At the finite-field PBEsol level, those unreacted O-H bonds that were held in place (13 per cell) around the step O-H* + MoOCl4 → O-MoOCl3* + HCl on hydroxylated α-Al2O3(0001) (15.3 bridging OH/nm²) (1.4 nm² cell) (remark: not checked against measurements; each bond is taken as a local mode) shows a total IR intensity of their stretching modes before the reaction step (electric field normal to the surface) of 76 km/mol.

At the finite-field PBEsol level, those unreacted Si-H bonds that were held in place (3 per cell) around the step Si-H* + MoCl5 → Si-MoCl4* + HCl on H-terminated Si(100)-(2×1) (one H per dimer atom) (1.2 nm² cell) (remark: not checked against measurements; the product may have lower forms; each bond is taken as a local mode) shows an integrated molar absorption coefficient summed over their IR stretching bands (after the step, field normal to the surface) of 14 km/mol.